First-principles data

amorphous Ga2O3, O atom (bonded to 3 Ga; 2.91 Å from the defect) at an O vacancy holding one H (charge -1; as H on metal; the missing O was bonded to 3 Ga; nearest metals Ga at 1.9 Å, Ga at 1.9 Å, Ga at 2.0 Å, Ga at 2.6 Å and Ga at 3.2 Å) | r²SCAN (remark: such values missed their lab check; a learned potential made the glass; metals trap two of the electrons) | quadrupole coupling C_Q of ¹⁷O: 6.79 MHz | field-gradient asymmetry η: 0.39
low-density non-crystalline InGaZnO₄ (mass density 5.24 g/cm³), O atom (bonded to 1 In and 2 Ga; 3.01 Å from the defect) at an O vacancy holding one H (charge -1; as H on metal; the missing O was bonded to 2 In and 1 Zn; nearest metals In at 1.5 Å, In at 1.8 Å, Zn at 2.1 Å, Ga at 3.3 Å and Zn at 3.5 Å) | r²SCAN (remark: such values missed their lab check; a learned potential made the glass; it may ionize in a larger cell; metals trap two of the electrons, and in HSE06 such forms are almost never as stable as charge +1) | quadrupole coupling C_Q of ¹⁷O: 4.68 MHz | field-gradient asymmetry η: 0.81
initially clean α-MoO₃(010) surface after adsorption of 3.1 HBr molecules per nm², simulation cell with a 1.29 nm² cross-section parallel to the surface | r²SCAN+rVV10 (remark: a rebuilt layer, which a real surface needn't reach; the slab may be too thin) | highest occupied level of the slab's upper half (relative to vacuum): -6.72 eV | lowest unoccupied level of the slab's upper half (relative to vacuum): -6.41 eV
borosilicate glass (Si₃₀B₈O₇₂ model, Si:B = 15:4), reaction Si-O + H2 → Si-H + H-O of one molecule with one Si-O bond, precursor state, intact molecule beside a representative 1.63 Å bond in a 124° Si–O–Si bridge, target Si bound to 4 O, departing O to 2 Si | r²SCAN+rVV10 (remark: the glass is a bond-switching model) | Bader charge of the attacked Si: 3.25 e | Bader charge of the leaving O: -1.63 e | Bader charge of the molecule's attacking H: 0.00 e | Bader charge of the transferred H: 0.00 e